Computed values

C4 K3 Ni2 Rb1 (space group No. 164) was studied in r²SCAN+rVV10, where its energy of formation equals 0.09 eV per atom.

As measured, Bi2GeTe4 (R-3m) has a formation enthalpy of -114 kJ/mol, or -0.169 eV/atom. Bi2GeTe4 (space group R-3m) was studied in r²SCAN+rVV10, where its energy of formation equals -0.20 eV per atom.

BaTeO3 (space group R3m) was studied in DFT (r2SCAN), where its energy of formation equals -2.01 eV per atom.

URhIn (space group P-62m) was studied in DFT (r2SCAN), where its energy of formation equals -0.53 eV per atom.

H6 Sc1 Y2 (space group No. 139) was studied in DFT (r2SCAN), where its energy of formation equals -0.77 eV per atom.

Na1 P1 Zn1 (space group No. 129) was studied in DFT (r2SCAN), where its energy of formation equals -0.54 eV per atom.

In the lab, TlOH (phase not stated) shows a formation enthalpy of -57.44 kcal/mol (298 K). TlOH (space group R-3m) was studied in rev-vdW-DF2, where its energy of formation equals -0.80 eV per atom.

Co3 O8 V2 (space group No. 12) was studied in r²SCAN+U, where its energy of formation equals -1.85 eV per atom.

Ni1 Si3 Zr3 (space group No. 12) was studied in DFT (r2SCAN), where its energy of formation equals -0.97 eV per atom.

Al4 Ti1 Zr1 (space group No. 186) was studied in DFT (r2SCAN), where its energy of formation equals -0.49 eV per atom.

Cs1 K1 S4 V2 (space group No. 82) was studied in DFT-PBE, where its energy of formation equals -1.00 eV per atom.

Experimentally, As (yellow) has a formation enthalpy of 14.6 kJ/mol, or 0.151 eV/atom (relative to grey arsenic). Within DFT (r2SCAN), As (space group Cmce) is found to have an energy of formation of 0.00 eV per atom.